First-principles data

According to transition-state theory on rev-vdW-DF2//r²SCAN+rVV10, the reaction O-H* + Ge2H6 → O-GeH3* + GeH4 on dried a-SiO2 with strained, exposed Si sites and 1.4 free OH/nm² (1.45 nm² supercell, gas pressure 10 Pa) (remark: this method missed its lab check on sticking probabilities; one patch of a glass that a learned potential made; the slab has a lower form; with estimated vibrations) has a log10(net TOF / s⁻¹) at 150 °C, without competing reactions of -20.3, a log10(net TOF / s⁻¹) at 250 °C, without competing reactions of -16.6, a log10(net TOF / s⁻¹) at 350 °C, without competing reactions of -14.1 and a log10(net TOF / s⁻¹) at 450 °C, without competing reactions of -12.2.
According to transition-state theory on r²SCAN+rVV10, the reaction N-[C2H6ClSi]* + MoO2Cl2 → N-MoOCl2(O[C2H6ClSi])* at a full inhibitor layer of dichlorodimethylsilane (bound by SiMe2Cl2 + H* → SiC2H6Cl* + HCl; 2.6 per nm²) on amorphous Si3N4 with 4.3 NH2 and 4.3 NH per nm² (1.16 nm² cell, gas at 10 Pa) (remark: not checked against measurements; an unconfirmed saddle; its edge-sharing tetrahedra may be unusually reactive; one patch of a glass that a learned potential made; the slab has a lower form; with estimated vibrations) has a log10(net TOF / s⁻¹) at 250 °C, without competing reactions of -15.9, a log10(net TOF / s⁻¹) at 400 °C, without competing reactions of -12.8 and a log10(net TOF / s⁻¹) at 550 °C, without competing reactions of -11.0.
At the transition-state theory on rev-vdW-DF2//r²SCAN+rVV10 level, the reaction HCOOH → O2CH* + H* (by O-H scission) on bare Ru(0001) surface (1.01 nm² supercell, gas pressure 10 Pa) (remark: this method missed its lab check on sticking probabilities; assumes that the H is carried off; with estimated vibrations) shows a log10(net TOF / s⁻¹) at 150 °C, without competing reactions of 4.6, a log10(net TOF / s⁻¹) at 250 °C, without competing reactions of 4.5, a log10(net TOF / s⁻¹) at 350 °C, without competing reactions of 4.5 and a log10(net TOF / s⁻¹) at 450 °C, without competing reactions of 4.4.
At the transition-state theory on optB88-vdW//r²SCAN+rVV10 level, the reaction O-[C3H9Si]* + MoO2Cl2 → O-MoO2Cl* + [C3H9Si]Cl at a full inhibitor layer of hexamethyldisilazane (bound by SiMe3(NHSiMe3) + H* → SiC3H9* + SiC3H11N; 2.7 per nm²), less one molecule per cell, on amorphous Al2O3 surface bearing 7.2 OH groups per nm² (1.11 nm² supercell, gas pressure 10 Pa) (remark: not checked against measurements; one patch of a glass that a learned potential made; the slab has a lower form; with estimated vibrations) shows a log10(net TOF / s⁻¹) at 250 °C, without competing reactions of -3.5, a log10(net TOF / s⁻¹) at 400 °C, without competing reactions of -3.2 and a log10(net TOF / s⁻¹) at 550 °C, without competing reactions of -2.9.
According to transition-state theory on rev-vdW-DF2//r²SCAN+rVV10, the reaction RuCp2 → C10H9Ru* + H* (by C-H scission, with the H going to the surface's N; RuCp2 = bis(cyclopentadienyl)ruthenium) at a full inhibitor layer of butylphosphonic acid (bound by BuPO3H2 → PC4H10O3* + ½ H2; 5.6 per nm²), less one molecule per cell, on bare TiN(100) (1.78 nm² cell, gas at 10 Pa) (remark: not checked against measurements; a structure isn't fully relaxed; from a constrained structure, not a true saddle; the final products' energy is unknown; with estimated vibrations) has a log10(net TOF / s⁻¹) at 150 °C, without competing reactions of -54.9, a log10(net TOF / s⁻¹) at 250 °C, without competing reactions of -44.3 and a log10(net TOF / s⁻¹) at 350 °C, without competing reactions of -37.1.
According to transition-state theory on rev-vdW-DF2//r²SCAN+rVV10, the reaction Mo(CO)6 → Mo(CO)5* + CO* at a full inhibitor layer of 1,3-dimethylimidazol-2-ylidene (bound by IMe → C5H7N2* + ½ H2; 2.6 per nm²), less one molecule per cell, on bare Mo(110) surface (1.54 nm² supercell, gas pressure 10 Pa) (remark: not checked against measurements; from a constrained structure, not a true saddle; with estimated vibrations) has a log10(net TOF / s⁻¹) at 150 °C, without competing reactions of 4.2, a log10(net TOF / s⁻¹) at 250 °C, without competing reactions of 4.2 and a log10(net TOF / s⁻¹) at 350 °C, without competing reactions of 4.1.
At the transition-state theory on HSE06-D3(BJ)//r²SCAN+rVV10 level, the reaction O-H* + TiCl4 → O-TiCl3* + HCl on amorphous HfO2 surface bearing 6.7 OH groups per nm² (1.19 nm² supercell, gas pressure 10 Pa) (remark: r2SCAN+rVV10 missed its lab check on sticking probabilities; includes a surface proton's move; one patch of a glass that a learned potential made; the adsorbed molecule has a nearly broken bond) shows a log10(net TOF / s⁻¹) at 150 °C, without competing reactions of 3.6, a log10(net TOF / s⁻¹) at 250 °C, without competing reactions of 4.2, a log10(net TOF / s⁻¹) at 350 °C, without competing reactions of 4.2 and a log10(net TOF / s⁻¹) at 450 °C, without competing reactions of 4.2.
At the transition-state theory on rev-vdW-DF2//r²SCAN+rVV10 level, the reaction Ru(tmm)(CO)3 → Ru(tmm)(CO)2* + CO* (Ru(tmm)(CO)3 = tricarbonyl(trimethylenemethane)ruthenium) at a full inhibitor layer of 1-hexyne (bound by BuCCH → C6H9* + ½ H2; 6.1 per nm²) on bare Cu(111) (1.48 nm² cell, gas at 10 Pa) (remark: not checked against measurements; a surface atom is drawn up, over an unknown barrier; from a constrained structure, not a true saddle; its electronic state is in doubt; the final products' energy is unknown; with estimated vibrations) shows a log10(net TOF / s⁻¹) at 150 °C, without competing reactions of -38.1, a log10(net TOF / s⁻¹) at 250 °C, without competing reactions of -30.9 and a log10(net TOF / s⁻¹) at 350 °C, without competing reactions of -26.0.
At the transition-state theory on rev-vdW-DF2//r²SCAN+rVV10 level, the reaction C5H7O2* + H2O → Hacac + OH* at a full inhibitor layer of acetylacetone (enol) (bound by Hacac → C5H7O2* + ½ H2; 2.7 per nm²) on bare W(110) surface (1.48 nm² supercell, gas pressure 10 Pa) (remark: r2SCAN+rVV10 missed its lab check on layers' densities and losses; the loss may only thin the layer) shows a log10(net TOF / s⁻¹) at 150 °C, without competing reactions of -17.1, a log10(net TOF / s⁻¹) at 250 °C, without competing reactions of -12.2, a log10(net TOF / s⁻¹) at 350 °C, without competing reactions of -8.8 and a log10(net TOF / s⁻¹) at 450 °C, without competing reactions of -6.4.
At the transition-state theory on optB88-vdW//r²SCAN+rVV10 level, the reaction Ru(tmm)(CO)3 → Ru(tmm)(CO)2* + CO (Ru(tmm)(CO)3 = tricarbonyl(trimethylenemethane)ruthenium) at a full inhibitor layer of butylphosphonic acid (bound by BuPO3H2 + OH* → PC4H10O3* + H2O; 4.5 per nm²) on hydroxylated monoclinic ZrO2(-111), with 4.5 bridging OH per nm² (1.33 nm² cell, gas at 10 Pa) (remark: not checked against measurements; a surface atom is drawn up, over an unknown barrier; from a constrained structure, not a true saddle; the final products' energy is unknown; the reference layer relaxed to a lower form; with estimated vibrations) shows a log10(net TOF / s⁻¹) at 150 °C, without competing reactions of -97.6, a log10(net TOF / s⁻¹) at 250 °C, without competing reactions of -79.1 and a log10(net TOF / s⁻¹) at 350 °C, without competing reactions of -66.5.
According to transition-state theory on r²SCAN+rVV10, the reaction [C4H9O3P]H* + Ru(EtCp)2 → [C4H9O3P]Ru(EtCp)* + EtCpH (Ru(EtCp)2 = bis(ethylcyclopentadienyl)ruthenium) at a full inhibitor layer of butylphosphonic acid (bound by BuPO3H2 + OH* → PC4H10O3* + H2O; 5.6 per nm²) on Cu native-oxide surrogate, Cu2O(100) with 5.6 bridging OH per square nanometer (1.43 nm² supercell, gas pressure 10 Pa) (remark: not checked against measurements; a surface atom is drawn up, over an unknown barrier; crowded by its periodic images; from a constrained structure, not a true saddle; the final products' energy is unknown; with estimated vibrations) has a log10(net TOF / s⁻¹) at 150 °C, without competing reactions of -94.4, a log10(net TOF / s⁻¹) at 250 °C, without competing reactions of -76.4 and a log10(net TOF / s⁻¹) at 350 °C, without competing reactions of -64.2.